Simulation summary

CsBrF [I4/mmm, no. 139] was studied in HSE06+D3, where its formation energy equals -1.9 eV per atom.